| crystal | system | method | germanium-chlorine distance in the transition-state geometry, for the bond that forms [Å] | germanium-hydrogen distance in the transition-state geometry, for the bond that forms [Å] | r(Cl-H) at the TS, bond broken [Å] | Ge-Ge interatomic distance at the saddle point, a bond the reaction breaks [Å] | lower bound for the TS imaginary mode (magnitude) [cm-1] |
|---|---|---|---|---|---|---|---|
| Ge(111) with one H on each top Ge atom | etch step (*Ge)3Ge(OCH3) + HCl(g) → (*Ge)2GeCl(OCH3) + *GeH (HCl breaking the Ge-Ge back bond), periodic surface cell, 1.25 nm² in area | r2SCAN+rVV10 | 2.88 | 1.76 | 1.87 | 2.96 | 538 |